Simulation summary

[r²SCAN] (111) K₂BaCu₄F₁₆ surface (P422) (remark: perhaps lowered by a distortion): γ_surf = 0.32 J m⁻²
[r²SCAN] (111) Fe₇Al surface (C2/m): γ_surf = 2.55 J m⁻²
[r²SCAN] (110) SnGe surface (Pmma): γ_surf = 0.74 J m⁻²
[r²SCAN] (121) silicon nitride surface (Pnma): γ_surf = 2.06 J m⁻² [observed: Si3N4 (phase not stated): mean surface energy = 1.8 J/m² (clean powder)]
[r²SCAN] La2PdAs2 (P63/mmc), (30-38) surface: γ_surf = 1.13 J m⁻²
[r2SCAN+rVV10] (01-12) Zn₂SnSbAsTe surface (P3m1): γ_surf = 0.55 J m⁻²
[r2SCAN+U] (10-11) MnPdF₄ surface (R-3): γ_surf = 0.69 J m⁻²
[r2SCAN+D4] (10-10) sulphur surface (P3₁21): γ_surf = 0.10 J m⁻²
[r2SCAN+rVV10] Ra2Ba4Au3Sb3 (P-3m1), (01-11) surface: γ_surf = 0.56 J m⁻²
[r²SCAN] Fe4CoPt2Ga (P4/mmm), (112) surface: γ_surf = 1.83 J m⁻²
[r2SCAN+rVV10] InGeTe3 (P-31m), (10-13) surface: γ_surf = 0.24 J m⁻²
[r²SCAN] (211) Fe₄Co₃Ni surface (Im-3m): γ_surf = 2.67 J m⁻²
[r²SCAN] Ca2TiReO6 (P21/c), (110) surface: γ_surf = 1.47 J m⁻²
[r2SCAN+rVV10] (114) Sr₂PbTeSe₂ surface (I4/mmm): γ_surf = 0.57 J m⁻²
[r2SCAN+rVV10] (210) lead chromate surface (Pnma), spin-unpolarized (remark: may be polar): γ_surf = 0.96 J m⁻²
[GGA-PBEsol] (0001) V₂Ru₃Sb surface (P-3m1): γ_surf = 1.18 J m⁻²
[r²SCAN] (031) FeNi₂ surface (Immm): γ_surf = 2.21 J m⁻²
[r²SCAN] (01-12) magnesium niobate surface (P3): γ_surf = 1.00 J m⁻²
[r²SCAN] (021) bismuth(III) phosphate surface (Cmcm): γ_surf = 0.46 J m⁻²
[r²SCAN] MoN (P3m1), (01-11) surface: γ_surf = 2.24 J m⁻²
[r²SCAN] (10-17) ZrTi₃CrMn₃Fe₄ surface (R3m): γ_surf = 2.40 J m⁻²
[r²SCAN] (10-12) Cr₂CN surface (P6₃/mmc): γ_surf = 2.00 J m⁻²
[r²SCAN] (0001) BiPaO₄ surface (R-3m): γ_surf = 0.77 J m⁻²
[r²SCAN] (130) CrB-type nickel monoboride surface, spin-unpolarized: γ_surf = 1.98 J m⁻²